Simulation summary

Crystal & Case & Theory & Remark & ΔG‡ at 25 °C (maximum rise in G from the reactants or any prior minimum) [kJ mol⁻¹] \\
\hline
the aqueous cleavage of the Si-O bond of Si(OH)3-OCH3 (a cluster model of deposited SiO2) by HF & 3 further explicit waters, etchant at 1 mol/L, an alternative to the lowest path found, associative path & r²SCAN-D4/SMD//B3LYP-D4 & this method missed its lab check & 69.6 \\